Calculated properties

Compound & Space group & Case & Theory & Result & expt. \\
\hline
calcite CaCO3 & - & F dopant on an O site (F_O), 1 out of 24 & r²SCAN & net spin magnetisation per cell 1 μ_B; max. atomic spin moment m_s 0.274 μ_B & - \\
HfTaTi2Ge4Si4 & C222 & - & PBE & bulk elastic modulus 132 GPa & - \\
BaSrTi2O6 & I4mm & - & PBEsol & ε_∞ (isotropic average) 5.938; isotropically averaged refractive index n(λ → ∞) 2.437 & Ba0.5Sr0.5TiO3 (alloy, Pm-3m): electronic permittivity 5.48 (298 K, square of refractive index, film deposited at 50% OMR, refractive index squared), refractive index 2.37 (film, at 600 nm, 298 K) \\
NbPS & Immm & neutral S antisite on the P site (S_P), supercell of 30 atoms & r²SCAN & average DOS within approximately ±0.4 eV of the Fermi level 0.465 states/eV per atom & - \\
Ga2Te5 & I4/m & Sn dopant on a Ga site (Sn_Ga), 1 out of 8 & SevenNet-0 (machine-learned potential) & substitution energy E_sub 0.4 eV & - \\
gray As & R-3m & neutral He interstitial, 32-atom cell & PBEsol & largest host-atom relaxation distance 0.166 Å & - \\
ScAl2Ga3As6 & P31m & - & PBEsol & reciprocal of the direction-averaged inverse hole effective mass 0.274 m_e; Voigt–Reuss–Hill shear modulus 26.14 GPa; E_Hill 69.40 GPa; largest normal-mode wavenumber at the simulation cell's Brillouin-zone center 349.8 cm-1; energy relative to the composition-weighted average of AlGaAs2 and ScGaAs2 in their P3m1 forms 8.768 meV/atom & - \\
monoclinic InGaO3(100) surface & C2/m & t_film = 19.4 Å & PBE & average nearest-neighbor distance ⟨d_NN⟩ 1.928 Å; film thickness t from the outermost nuclear positions 17.27 Å; closest atom–atom distance 1.842 Å & - \\